DFT results

compound, symmetry, functional, V/N [Å³ per atom]
SrAl2S2Se2, Cccm, PET-OMAD-S+D3(BJ) (machine-learned potential), 23.3